Computed values

| crystal | space group | theory | volume [Å³ per atom] |
|---|---|---|---|
| NbPd4Au3 | I4/mmm | PET-OMat-S (machine-learned potential) | 16.5 |